Calculated properties

Task: estimate the rev-vdW-DF2 result for the band of the bend of OH bonded to Hf (mixed with the torsion of OH bonded to Si; one mode per cell) at the reacting site after the step Hf-O-H* + AlMe3 → Hf-O-AlMe2* + CH4 (earlier: HfCl4 binds at O-H and loses Cl as HCl, then H2O replaces the grafted group's Cl with OH, releasing HCl (three times)) on α-cristobalite SiO<sub>2</sub>(101) slab bearing 4.9 single silanols (≡Si-OH) per square nanometer of surface (1.6 nm² cell) (remark: such values missed their lab check in r2SCAN+rVV10; the product may have lower forms; less sure, as it couples to atoms that were held).
Answer: ν̃_harm 472 1/cm